Calculated properties

In6AlGa3P10 [Pm] by r2SCAN meta-GGA => directionally averaged hole effective mass (harmonic mean) 0.217 m0, alloy formation enthalpy from the R3m parent compounds In3Al2P5 and In3Ga2P5 0.308 meV per atom
cubic NaBaIrH6 [F-43m], Cd_Ir, 1/4 substitution by AM05 => calculated max. energy gap near EF 1.777 eV, calculated energy separation between the highest filled and lowest empty states 0.000 eV
CsHS [I4/m] by DD-r2SCANH => calculated max. energy gap near EF 5.797 eV, calculated energy separation between the highest filled and lowest empty states 5.797 eV
rhombohedral KRhTe2 [R-3m] by r2SCAN meta-GGA => length of lattice vector a 4.108 angstrom, cell length c 23.14 angstrom
tetragonal Ir4Pt5 [I4/mmm] by r2SCAN meta-GGA => electronic DOS in a window of about ±0.4 eV centered on the Fermi energy 1.348 states/eV per atom
orthorhombic Hf5Zn [Cmmm] by DFT (PBEsol) => cell volume per atom 20 A^3/atom
Ti4Ir3, (10-10)-cut slab, ~13 Å thick, outermost Ti replaced by Nb by HSE06 hybrid DFT => calculated band gap 0.0 eV
hexagonal LaNiSb (11-20) [P63/mmc], 6.5 Å thick by r2SCAN meta-GGA => calculated band gap 0.2 eV